DFT results

CdZn$_4$S$_5$ (100) surface [Imm2]
functional: r2SCAN meta-GGA
valence band maximum below the vacuum level: 6.30 eV

Y$_3$AlO$_6$ (110) surface [Cmc2$_1$]
functional: r2SCAN meta-GGA
valence band maximum below the vacuum level: 5.36 eV